First-principles data

With rev-vdW-DF2//r2SCAN+rVV10, we obtain for the reaction HfCl2* + F* + SiCl4(g) → HfCl3* + SiFCl3(g) at a top Hf atom (originally bonded to 6 F; already out on the surface, 6.3 Å from its lattice site) on m-HfO₂(1̄11) fluorinated to 18.3 F per nm² (on a reconstructed surface, cell area 1.31 nm²) (remark: not checked against measurements; the surface has many rebuilt forms, and lower ones may exist; the surface is metastable, as it has a lower form) a reaction energy of ligand uptake of -0.21 eV. Calculations on a surface Ta atom (bonded to H and 10 Ta, and to C and Pt of the adsorbate; level with the adsorbate-free surface's top heavy atom) beside reacted Pt(MeCp)Me3 (split into C8H13Pt (on Ta) and CH3 (on Ta)) on adsorbate-free Ta(110) (at a coverage of 0.81/nm²) with r2SCAN+rVV10 (remark: other products may be lower) yield a d(Ta–H) of 2.13 Å, a shortest Ta–Ta bond length of 2.77 Å, a longest Ta–Ta bond of 3.39 Å, a r(Ta_surf–C_ads) of 2.46 Å and a r(Ta_surf–Pt_ads) of 2.65 Å. With PBEsol at r2SCAN's lattice, we obtain for Li on Ga's site next to Si on Ga's site in beta-Ga2O3 [C2/m] (charge +1, at a 4-fold site of Ga, C1 symmetry, local vibrational mode: the 3rd highest of 3, mainly a stretch of O-Si) (remark: its lab check passed, but had no case like this; may lie within the host's longitudinal optical band) a harmonic vibrational wavenumber of 814 cm^-1. With r2SCAN (VASP), we obtain for Te on Si's site at the triple Shockley stacking fault (5,3) on (0001) in SiC [P63mc] (4H polytype, Zhdanov numbers counted towards the Si face, charge 0) a relaxation volume far from the fault of 11.0 Å3. With r2SCAN ΔSCF on r2SCAN+rVV10 geometries, we obtain for a C atom (bonded to O and 3 C; one of 4 alike) of intact adsorbed Hf(OtBu)4 on adsorbate-free Ru(0001) (at a coverage of 0.63/nm²) (remark: its lab check passed, but had no case like this) a C 1s binding energy (referenced to the Fermi level, calibrated to one measured line) of 286.51 eV. With hybrid DFT (HSE06), we obtain for Y on Zr's site next to interstitial H in monoclinic ZrO2 [P21/c] (charge -1, spin 1/2, about C1 symmetry, nucleus: Zr with 7 O at 2.14 to 2.26 Å and 1 H at 2.35 Å, with the most spin) (remark: this charge is never the stable one) a Voronoi spin population of the atom of 0.365 electrons, a local s-channel spin population (PAW-sphere projection) of 0.032 electrons, a d-projected spin magnetization within the atom's PAW sphere of 0.271 electrons and a f-projected spin magnetization within the atom's PAW sphere of 0.001 electrons. With r2SCAN+rVV10, we obtain for pyridine adsorbed on Si(111), with one F on each top Si atom (undissociated, 0.87 molecules/nm²) (remark: an idealized termination) a d_min(N_ads-Si_surf) of 1.95 Å, a largest adsorption-induced change in C-C bond length of -0.010 Å and a largest adsorption-induced change in C-N bond length of 0.010 Å. Calculations on Zn at the Al position neighboring C at the O position (Zn(Al)–C(O)) in corundum (Al₂O₃) (charge -1, spin 1, about C1 symmetry, nucleus: C with 3 Al at 1.91 to 2.07 Å and 1 Zn at 2.14 Å, part of the defect and with the most spin) with PBEsol on HSE06 geometries yield an isotropic HFCC for ¹³C of 29.5 MHz, an axial component b of the carbon-13 hyperfine tensor (A∥ = a + 2b) of -31.3 MHz and a Voronoi spin population of the atom of 1.317 electrons. Calculations on Sc on Hf's site next to interstitial Cu in monoclinic HfO2 [P21/c] (net spin 0 μB at charge 0 and 1 μB at charge -1, in a metastable form at charge 0) with DFT (r2SCAN) (remark: one charge is never the lowest (negative U); the host also self-traps holes; from an extrapolated curve; such barriers missed their lab check, and real ones can be far lower) yield a Marcus-theory energy barrier to hole capture, initial charge -1 of 2.41 eV. Calculations on oxidation of the GeH₃-H Ge-H bond by H₂O₂ in F⁻-containing aqueous solution (microsolvated by 3 additional waters, 1 M etchant with its components preassociated, oxidation in a single step) with ωB97M-V/SMD//B3LYP-D4 (remark: this method missed its lab check; probably too high, as this functional overestimates saddles with a long O-O bond) yield a TS free energy vs. isolated reactants (Ge-O and H-O made, Ge-H and O-O broken, with H transfer) at 25 °C of 165.3 kJ/mol. Calculations on Al on Si's site next to Hf on Si's site in α-quartz SiO2 [P3221] (charge 0, spin 1/2, about C1 symmetry, nucleus: O with 1 Al at 1.79 Å and 1 Hf at 2.01 Å, with the most spin) with r2SCAN on HSE06 geometries (remark: HSE06, which gave the structure, may spread the hole too far) yield a ¹⁷O NQCC of -10.4 MHz and a Voronoi spin population of the atom of 0.597 electrons. Calculations on a single O vacancy in the near-interface region of an amorphous Al₂O₃/(2̄01)-oriented β-Ga₂O₃ structure (β-Ga₂O₃ side of interface 1, 6.0 Å deep, site bound to 4 Ga atoms) with hybrid DFT (HSE06) (remark: one site in one model) yield a M_tot (spin) for charge state +2 of 0.00 Bohr magnetons and a minimum gallium–gallium separation across the vacancy in the +2 charge state of 3.33 Å. With hybrid DFT (HSE06), we obtain for Se on F's site in CaF2 [Fm-3m] (remark: a further charge may be stable; the carriers may be the host's own; a charge may not be stable; not checked against measurements) a most positive stable charge state of 5 e. With rev-vdW-DF2, we obtain for CCHCCCHCHCC(ads) → CHCCCHCHCC(ads) + C(ads) on Rh(100) (remark: close to its periodic image, so may depend on the cell's size) a length of the breaking C-C bond at the TS of 1.87 Å, a magnitude of the imaginary frequency at the transition state in the rigid-slab approximation of 293 cm^-1, a net atomic Bader charges summed over the adsorbate in the transition state of -1.27 e and a zero-point energy correction to the forward activation energy of -0.04 eV. Calculations on an fcc Cu bicrystal with substitutional Si at its Σ5 (210)[001] symmetric tilt boundary (GB coverage of one Si atom per 0.14 nm², uniaxial strain along the GB normal at 0 K with no lateral strain, 30-site bicrystal supercell, shortest dimension 3.6 Å, 12 Å between GBs, zero strain at the solute-free bicrystal length, positive in tension) with DFT (PBEsol) yield a normal stress σ_n (ε = 16.5%) of 19.1 GPa. With PW6B95-D3(BJ)//ωB97X-D3(BJ), we obtain for the gas-phase ligand exchange Pt(CH2CHCH2)2 + BH3 → PtH(CH2CHCH2) + BH2CH2CHCH2 (remark: not checked against measurements) a H(products) − H(reactants) at 298 K of 81.4 kJ/mol.